First-principles data

When trigonal Ba2SrTi3O9 (space group P-3m1) is calculated with rigid-ion Morse (force field) (remark: doubtful: the cell and its end members may not have kept one structure), the enthalpy of mixing ΔH_mix from the Pm-3m end members BaTiO3 and SrTiO3 is 3.330 meV atom⁻¹.